Calculated properties

C11H17NSe3 (P1, triclinic) by HSE06+D3 (remark: doubtful: the cell isn't fully relaxed) → calculated smallest direct gap 3.745 eV, hole mass (harmonic mean over directions) 5.795 m_e
ZnNi3Sr2Ge4 (P-4m2, tetragonal), lattice parameters set to Sr2Pt3ZnGe4 values by DFT (r2SCAN) → elastic constant C33 81.41 GPa, elastic constant C44 40.39 GPa, Poisson's ratio (Hill average) 0.239, longitudinal speed of sound in a polycrystal 3.971 km/s, transverse speed of sound in a polycrystal 2.325 km/s, elastic Debye temperature 284.0 K